crystal	symmetry	system	functional	volume [Å³ per atom]
Cs2La2SSe3	P3m1	-	SevenNet-0+D3(BJ) (machine-learned potential)	35
TiTaCo2Si2	Amm2	(010) in-plane biaxial strain of -1.2%	PET-OMat-S (machine-learned potential)	13